r2SCAN+rVV10 predicts that the band of the Al-O stretch of OH bonded to Al and In (mixed with the Al-O stretch of OH bonded to Al and Zn; one mode per cell) at the reacting site after the step O-AlCl2* + H2O → O-AlCl(OH)* + HCl (earlier: AlCl3 monomer binds at O-H and loses Cl as HCl) on amorphous InGaZnO4 with a surface OH density of 6.9 nm⁻² (cell area 1.2 nm²) (remark: such values missed their lab check in r2SCAN+rVV10; one small patch, and a learned potential made the glass; noisy force constants; the product may have lower forms) has a vibrational frequency in the harmonic approximation of 664 cm⁻¹ and an ω_harm (D in place of H) of 670 cm⁻¹.
rev-vdW-DF2 gives the band of the symmetric Si-C stretch of CH3 bonded to Si (mixed with the symmetric Si-N stretch of NH bonded to two Si; 2 modes per cell) at the reacting site after the step N-H* + SiMe3(NMe2) → N-SiMe2(NMe2)* + CH4 on (0001) surface of β-Si3N4 bearing 6.0 NH2 and 6.0 NH per square nanometer (cell area 1.5 nm²) (remark: such values missed their lab check in r2SCAN+rVV10; the product may have lower forms) an intensity-weighted ⟨ν̃_harm⟩ of 673 cm⁻¹.